Computed values

Calculations on Al3 As3 In2 N2 (#160) with r2SCAN meta-GGA yield a theoretical E_g of 0.00 eV.